* Ag₂CdS₃SiTe (No. 8), (010) slab, thickness t = 15.7 Å: hybrid DFT (HSE06) ionization energy 6.26 eV
* AuSbTe₂ (No. 65), I_{Te} defect, 1 in every 16 substituted: optB88-vdW (remark: doubtful: it includes the strain energy of another functional's geometry) substitution energy -0.22 eV
* GaNaO₂, (010) slab, t ≈ 7 Å, outermost Na atoms replaced with Ag: hybrid DFT (HSE06) theoretical E_g (direct) 3.040 eV
* D022 InPd₃, Pb_{In} defect, 1 in every 8 substituted: SG4 average DOS within approximately ±0.4 eV of the Fermi level 0.566 states/eV per atom
* Al₃Pt₂ (No. 164), Zr_{Al} defect (6-fold site), 1 in every 18 substituted: MVS average DOS within approximately ±0.4 eV of the Fermi level 0.222 states/eV per atom
* As₃AuLa₂Rh₄ (No. 115), V_{Rh}⁰ defect (site 2 of 3), 30-atom cell, μ_i = μ_i(pure element): DFT (PBEsol) formation energy E_f 1.38 eV
* YZrB4 (P6/mmm), (11-20) surface, 8.0 Å film: hybrid DFT (HSE06) average DOS within approximately ±0.2 eV of the Fermi level 0.319 states/eV per atom
* CdHg2STe2 (Imm2), Sb substituting for Hg (next to 4 Te), 1 in 10: PET-OMat-S (machine-learned potential) substitution energy 0.92 eV
* Ag₃Pd₄ (No. 139), (001) slab, thickness t = 14.0 Å: rev-vdW-DF2 theoretical energy gap 0.00 eV
* CoFe₇ (No. 139), V_{Co}⁰ defect, 32-site supercell, μ_Co at the Co-rich limit: SevenNet-0 (machine-learned potential) formation energy E_f 1.48 eV
* BaSrZn2 (R3m), Eu substituting for Ba, 1 in 7: DFT (PBEsol) a-axis lattice constant 4.506 Å, unit cell dimension c 23.52 Å, average distance from the impurity site to the 6 nearest atoms 3.165 Å, relative variation of the volume per atom -1.514 %
* O₄TaY (No. 31), V_{Y}⁰ defect, calculated in a cell of 24 atoms: DFT (r2SCAN) total spin magnetic moment of the cell 3 μB, largest local spin magnetic moment μ_spin 0.876 μB